DFT results

3C-carborundum (F-43m), point defect C_{i}, 3C polytype, charge +1, spin 1/2, about D2 symmetry by DD-PBE0 on HSE06 geometries -> total carbon spin population 0.82 electrons, total silicon spin population 0.17 electrons